Calculated properties

## CH₂CCHC(CH₂)O* dissociation to CH₂CCHCCH₂* + O* at the (111) surface of molybdenum
optB88-vdW//rev-vdW-DF2 results
remark: the same calculation in rev-vdW-DF2 missed its lab check
activation barrier from the adsorbed reactant: 0.92 eV

## decomposition of adsorbed Ru(C₂H₅)F₄ to adsorbed RuF₄ and adsorbed C₂H₅ on the Ru(0001) surface
rev-vdW-DF2 results
remark: this method missed its lab check; the saddle has no imaginary mode on a rigid slab; further bonds break past the saddle
activation barrier from the adsorbed reactant: 0.36 eV